Crystal & Symmetry & System & Theory & Remark & Result \\
\hline
magnesium tetraboride & Pnma, No. 62 & +2.4% biaxial strain in the (001) plane & PBEsol & - & strain-induced change in total energy 9.229 meV/atom; mean in-plane normal stress in the tension-positive convention 6.899 GPa \\
Sr2PbB3P3O15 & C2, No. 5 & +1% uniaxial strain along [100] & PBEsol & - & strain-induced change in total energy 0.397 meV/atom; uniaxial normal stress (compression negative) 1.348 GPa \\
rutile-type ruthenium oxide & - & +1.5% shear strain between [110] and [001] & PET-OMAD-S (machine-learned potential) & - & strain-induced change in total energy 0.729 meV/atom; shear stress 1.528 GPa \\
ordered Ga0.25Al0.75As0.25Sb0.75 & P3m1, No. 156 & +2% biaxial strain in the (10-10) plane, other dimensions held & PBEsol & - & strain-induced change in total energy 8.764 meV/atom; mean in-plane normal stress in the tension-positive convention 2.474 GPa \\
Zr3InN & Pm-3m, No. 221 & -1% uniaxial strain along [001] & r2SCAN & doubtful & strain-induced change in total energy -1.842 meV/atom \\
SrAu2GeO4 & I222 & -3% uniaxial strain along [010] & r2SCAN & - & strain-induced change in total energy 5.371 meV/atom; uniaxial normal stress (compression negative) -3.399 GPa \\
AgGaSe2O8 & C2/m, No. 12 & +3.6% uniaxial strain along [001] & MACE-MPA-0 (machine-learned potential) & - & strain-induced change in total energy 2.135 meV/atom; uniaxial normal stress (compression negative) 1.247 GPa \\
Rh3Ni7 & C2/m & +2% biaxial strain in the (100) plane, other dimensions held & MACE-MPA-0 (machine-learned potential) & - & strain-induced change in total energy 13.86 meV/atom; mean in-plane normal stress in the tension-positive convention 8.696 GPa \\
HfMo3N4 & C2/m, No. 12 & -3% uniaxial strain along [001] & PET-OMAD-S (machine-learned potential) & - & strain-induced change in total energy 11.83 meV/atom; uniaxial normal stress (compression negative) -12.35 GPa \\
ScGe2SbTe5 & P3m1 & +2% biaxial strain in the (0001) plane & r2SCAN+rVV10 & - & strain-induced change in total energy 6.232 meV/atom; mean in-plane normal stress in the tension-positive convention 1.705 GPa \\
tetragonal perovskite strontium hafnate & - & -1.5% uniaxial strain along [110] & PBEsol & - & strain-induced change in total energy 2.837 meV/atom; uniaxial normal stress (compression negative) -4.314 GPa \\
Fe7Ni2 & P-3m1 & +2.4% biaxial strain in the (0001) plane & PBEsol & - & strain-induced change in total energy 16.08 meV/atom; mean in-plane normal stress in the tension-positive convention 9.623 GPa \\